- m-hafnium oxide, N-for-O substitution, oxygen site having 3 hafnium neighbours, mean distance 2.08 Å, excess of spin-up over spin-down worth 0 μB at charge +3 and 1 μB at charge +2, charge +2 relaxed to a metastable form: DD-r2SCAN (remark: one charge is never the lowest (negative U); a lower electronic state was found; the carrier changes its orbital on the way; one vibration describes it poorly; from an extrapolated curve; such barriers missed their lab check, and real ones can be far lower) classical capture barrier from the configuration-coordinate curves (electron capture at charge +3) 0.01 eV